{"formula": "La8IrPt3Te4", "sg": "R-3m", "xc": "r2SCAN+rVV10", "remark": "metallic, and in good metals electrons carry most of the heat", "ratio of bulk modulus to shear modulus": 2.53, "longitudinal wave velocity [km s⁻¹]": 3.50, "transverse acoustic velocity [km s⁻¹]": 1.78, "Debye velocity [km s⁻¹]": 1.99, "Debye temperature θ_D [K]": 190, "glass limit of κ_lat [W/(m·K)]": 0.40}